Computed values

Q: What does SevenNet-0+D3(BJ) (machine-learned potential) give for a free-standing 2D crystal of Bi₃SbTe₆ [Cm] (1-layer slab)?
A: The ΔEf is -0.14 eV atom⁻¹.